We ran r2SCAN with HSE06 band edges on a calcium antisite on the hafnium site in calcium hafnium sulfide [Pnma, orthorhombic] (remark: further charges may be stable) and found that its number of unpaired electrons per defect of charge 0 is 0.00, its number of unpaired electrons per defect of charge -1 is 1 and its number of unpaired electrons per defect of charge -2 is 0.00.
When a silicon dopant on a boron site in K3BAs2 [C2/c, monoclinic] is calculated with r2SCAN+rVV10 with HSE06 band edges, the 0–0 transition energy for hole capture starting from charge state -1 is 1.28 eV, the structural relaxation energy after a defect of charge -1 captures a hole is 0.53 eV, the mean phonon energy ħω for hole capture at q = -1 is 30 meV, the Huang–Rhys factor S (lower bound, hole capture, q = -1) is 17.9, the classical energy barrier for hole capture by multiphonon emission at charge -1 is 0.26 eV and the luminescence peak if a centre of charge -1 captures a hole radiatively is 0.74 eV.
We ran r2SCAN on the (001) surface of FeGa5 [I4/mcm] (ending in half a plane of Ga over 2 Ga) and found that its work function is 4.4 eV.
We ran HSE06 on kotoite-type nickel orthoborate(010) surface (outermost layer O, subsurface half a layer of B, 2 O and 3 Ni, from the bulk band edges) and found that its conduction band minimum below the vacuum level is 4.1 eV.
We ran r2SCAN on the (101) surface of YbC2 [I4/mmm] (ending in half a plane of Yb over C) and found that its surface energy γ is 1.8 J m⁻².
When a silver dopant on a tungsten site in 2H-tungsten diselenide (in the growth regime where the defect forms most readily) is calculated with r2SCAN+rVV10 with HSE06 band edges (remark: further charges may be stable), the energy of formation for net charge -4 with the electron chemical potential at the VBM is 9.12 eV.
When the (010) surface of MoO(PO4) [Cc] (ending in 2 O (out of MoO2) over Mo (out of MoO2) and O) is calculated with r2SCAN+U, the surface energy γ is 1.0 J m⁻².
When indium sulfide(010) surface [Cc, monoclinic] (outermost layer InS2, subsurface InS, from the bulk band edges) is calculated with r2SCAN+rVV10, the conduction band minimum below the vacuum level is 4.5 eV.
We ran r2SCAN with HSE06 band edges on a fluorine dopant on a selenium site in Cu2B2SeS3 [C2, monoclinic] (in the growth regime where the defect forms most readily) and found that its energy of formation for net charge +1 with the electron chemical potential at the VBM is 0.70 eV, its energy of formation for net charge 0 with the electron chemical potential at the VBM is 2.23 eV, its energy of formation for net charge -1 with the electron chemical potential at the VBM is 4.05 eV, its energy of formation for net charge -2 with the electron chemical potential at the VBM is 6.44 eV and its energy of formation for net charge -3 with the electron chemical potential at the VBM is 8.95 eV.
We ran HSE06 on a tantalum interstitial defect in C-type scandium oxide and found that its transition level ε(2+/+) measured from the VBM is 3.93 eV, its transition level ε(2+/+) measured down from the CBM is 1.78 eV, its transition level ε(+/0) measured from the VBM is 4.29 eV, its transition level ε(+/0) measured down from the CBM is 1.42 eV, its transition level ε(0/-) measured from the VBM is 5.14 eV and its transition level ε(0/-) measured down from the CBM is 0.57 eV.
We ran r2SCAN with HSE06 band edges on a magnesium dopant on a copper site in Cu6SnWSe8 [F-43m, cubic] (in the growth regime where the defect forms most readily) (remark: further charges may be stable) and found that its energy of formation for net charge +1 with the electron chemical potential at the VBM is 0.26 eV and its energy of formation for net charge 0 with the electron chemical potential at the VBM is 1.10 eV.
When Ga2GeO4(100) surface [Ama2, orthorhombic] (outermost layer O, subsurface Ga, from the bulk band edges) is calculated with r2SCAN, the conduction band minimum below the vacuum level is 2.9 eV.
We ran r2SCAN on vacancy-mediated rhenium diffusion on the silver sublattice in silver [Fm-3m, cubic] (fcc) (remark: The lowest form has the vacancy as far from the guest as the definition allows, so they may repel, and be kept together only by the definition) and found that its three-dimensional migration energy is 1.06 eV, its maximum saddle-point energy of jumps in which the solute moves is 1.06 eV, its activation energy of diffusion is 1.90 eV, its E_form(vacancy) is 0.86 eV and its binding energy between a solute atom and a vacancy (positive if favourable) is 0.02 eV.
When a fluorine dopant on an oxygen site in BiMg2O2(PO4) [Pnma, orthorhombic] (on the 8d position, fractional coordinates 0.0, 0.5, 0.83) is calculated with HSE06, the transition level ε(+/-) measured from the VBM is 3.99 eV and the transition level ε(+/-) measured down from the CBM is 1.10 eV.
We ran r2SCAN+rVV10 with HSE06 band edges on a missing hafnium atom in hafnium disulfide [R-3m, rhombohedral] (in the growth regime where the defect forms most readily) (remark: further charges may be stable) and found that its E_form (E_F at midgap) is 3.36 eV.
When a random alloy of MgAl0.5Rh1.5O4 [Fd-3m] is calculated with r2SCAN, the atomic volume is 11 A^3/atom.
We ran r2SCAN with HSE06 band edges on a zirconium dopant on a samarium site in Sm2O2(CN2) [P-3m1, trigonal] and found that its spectral width of the emission at T = 300 K (h⁺ capture, initial q = 0) is 0.64 eV.
When a boron dopant on a carbon site neighboring a missing carbon atom in 3C-silicon carbide is calculated with HSE06, the net spin moment at charge +1 is 0 μB, the net spin moment at charge 0 is 1 μB and the net spin moment at charge -1 is 0 μB.
When interstitial zinc diffusion in zirconia (monoclinic, neutral charge state) is calculated with RPA+ on r2SCAN's orbitals (remark: r2SCAN's gap at that k-point is only 0.29 eV in one structure, and the RPA is unsure at small gaps; this method missed its lab check), the diffusion barrier (at least along [0 1 0]) is 2.73 eV.
When Mg2Ge2As3P(110) surface [C2, monoclinic] (outermost layer half a layer of As, subsurface Mg, from the bulk band edges) is calculated with r2SCAN, the ionization energy is 4.8 eV.
We ran r2SCAN+rVV10 with HSE06 band edges on a missing selenium atom in Mg2CdSe3 [Cc, monoclinic] (site at 0.37 0.09 0.12, multiplicity 4, Wyckoff letter a) and found that its 0–0 transition energy for hole capture starting from charge state +1 is 1.76 eV, its structural relaxation energy after a defect of charge +1 captures a hole is 1.24 eV, its mean phonon energy ħω for hole capture at q = +1 is 12 meV, its Huang–Rhys factor S (lower bound, hole capture, q = +1) is 103.1 and its classical energy barrier for hole capture by multiphonon emission at charge +1 is 0.05 eV.
We ran r2SCAN with HSE06 band edges on a missing silicon atom in Be2GeSiAs4 [I-4, tetragonal] (in the growth regime where the defect forms most readily) and found that its energy of formation for net charge +2 with the electron chemical potential at the VBM is 1.98 eV, its energy of formation for net charge +1 with the electron chemical potential at the VBM is 1.84 eV, its energy of formation for net charge 0 with the electron chemical potential at the VBM is 1.96 eV, its energy of formation for net charge -1 with the electron chemical potential at the VBM is 3.82 eV, its energy of formation for net charge -2 with the electron chemical potential at the VBM is 4.82 eV and its energy of formation for net charge -3 with the electron chemical potential at the VBM is 6.17 eV.
We ran r2SCAN on Be2GeSiN4(110) surface [I-4, tetragonal] (outermost layer BeSiN2, subsurface BeGeN2, from the bulk band edges) and found that its conduction band minimum below the vacuum level is 2.9 eV.
We ran r2SCAN on a dilute Si impurity in ZrRh [Pnma, orthorhombic] (remark: it replaces Rh; with a chemical potential of -1.72 eV for the replaced atom) and found that its enthalpy of dissolution of the solute from its elemental form is -1.01 eV.